Simulation summary

Formula, Symmetry, Case, Theory, Remark, Work function [eV]
CuAl8, -, "(100) film, about 8 Å thick ({110} on the underlying cubic axes), with Ga for the outermost Al", r2SCAN, -, 4.09
hexagonal SrMgZn, "P-6m2, no. 187", "(11-20)-oriented surface, 9.6 Å film", HSE06, -, 3.07
orthorhombic SrCaAuAl, "Amm2, no. 38", "(010)-oriented surface, 8.7 Å film", BLYP, -, 1.66
ZrSnS2Te2, -, "Br substituting for S (next to 2 Sn and 1 Zr) in a sheet, 1 in 12", r2SCAN, doubtful, 5.54
SiTe, P-3m1, "sheet, 2 layers", r2SCAN, -, 3.83
tetragonal Mg5Ni, "P4/mmm, no. 123", "(110)-oriented surface, 6.6 Å film", MVS, -, 3.66
tetragonal MoCu, "P4/mmm, no. 123", "(110)-oriented surface, 7.2 Å film", HSE06, -, 4.11
tetragonal Nb3Ge2, "P4/mbm, no. 127", "(100)-oriented surface, 13.6 Å film", HSE03, -, 4.23